{"formula": "ZrNiCuAl", "sg": "F-43m", "xc": "PBEsol", "single-crystal elastic constant C44 [GPa]": 62.78, "free-carrier plasma energy averaged over all directions [eV]": 3.493, "directionally averaged resistivity–mean free path product [10⁻¹⁶ Ω m²]": 16.82, "isotropic Poisson ratio (VRH)": 0.350, "longitudinal wave velocity of the polycrystalline aggregate [km/s]": 5.655, "transverse elastic wave velocity in the polycrystal [km/s]": 2.718}
{"formula": "BaPdGa intermetallic", "sg": "P-6m2, No. 187", "xc": "SevenNet-l3i5 (machine-learned potential)", "single-crystal elastic constant C44 [GPa]": 13.03, "isotropic Poisson ratio (VRH)": 0.398, "longitudinal wave velocity of the polycrystalline aggregate [km/s]": 3.034, "transverse elastic wave velocity in the polycrystal [km/s]": 1.248, "elastic-constant Debye temperature TD [K]": 138.1}
{"formula": "RhCu7 intermetallic", "sg": "P4/mmm, No. 123", "xc": "PET-OMAD-S (machine-learned potential)", "single-crystal elastic constant C44 [GPa]": 90.29, "isotropic Poisson ratio (VRH)": 0.353, "longitudinal wave velocity of the polycrystalline aggregate [km/s]": 4.903, "transverse elastic wave velocity in the polycrystal [km/s]": 2.337, "elastic-constant Debye temperature TD [K]": 345.3}
{"formula": "CaZnAl2", "sg": "R-3m", "xc": "PET-OMAD-S (machine-learned potential)", "single-crystal elastic constant C44 [GPa]": 29.60, "isotropic Poisson ratio (VRH)": 0.236, "longitudinal wave velocity of the polycrystalline aggregate [km/s]": 5.235, "transverse elastic wave velocity in the polycrystal [km/s]": 3.077, "elastic-constant Debye temperature TD [K]": 365.1}
{"formula": "Zr8Co2NiPt intermetallic", "sg": "P422, No. 89", "xc": "EAM (force field)", "single-crystal elastic constant C44 [GPa]": 47.11, "isotropic Poisson ratio (VRH)": 0.387, "longitudinal wave velocity of the polycrystalline aggregate [km/s]": 4.581, "transverse elastic wave velocity in the polycrystal [km/s]": 1.970, "elastic-constant Debye temperature TD [K]": 249.3}
{"formula": "Bi2Sb2S3Te3", "sg": "R-3m, No. 166", "xc": "rVV10", "single-crystal elastic constant C44 [GPa]": 23.34, "isotropic Poisson ratio (VRH)": 0.263}
{"formula": "TaV2N3 (tantalum vanadium nitride)", "sg": "R32, No. 155", "xc": "PET-OMAD-S (machine-learned potential)", "single-crystal elastic constant C44 [GPa]": 213.7, "isotropic Poisson ratio (VRH)": 0.210, "longitudinal wave velocity of the polycrystalline aggregate [km/s]": 7.888, "transverse elastic wave velocity in the polycrystal [km/s]": 4.777, "elastic-constant Debye temperature TD [K]": 750.1}
{"formula": "rock-salt ThN", "sg": "Fm-3m", "xc": "PBEsol", "single-crystal elastic constant C44 [GPa]": 71.60, "isotropic Poisson ratio (VRH)": 0.297, "longitudinal wave velocity of the polycrystalline aggregate [km/s]": 5.092, "transverse elastic wave velocity in the polycrystal [km/s]": 2.738, "elastic-constant Debye temperature TD [K]": 355.0, "experiment": "Debye temperature 284 K (calorimetric)"}